Computed values

- Pt₄Zn₃CaO₁₂ (211) surface in Im3̄: r2SCAN (remark: may be polar) γ_surf 1.5 J/m^2
- V2IrB2 in Pnnm, (210) surface: r2SCAN γ_surf 3.3 J/m^2
- Ti3SnO8 in Cmmm, (010) surface: r²SCAN+U+rVV10 γ_surf 1.0 J/m^2
- Fe₄ZrY (331) surface in F4̄3m: r2SCAN γ_surf 2.0 J/m^2
- double perovskite ScCa₂SbO₆ (101̄) surface: r2SCAN γ_surf 1.5 J/m^2
- YVFe11 in Imm2, (121) surface: r2SCAN γ_surf 2.2 J/m^2
- BeFe₂ (111) surface in I4/mcm: r2SCAN γ_surf 2.7 J/m^2
- GaNb₃Si (201) surface in Cmmm: r2SCAN γ_surf 2.5 J/m^2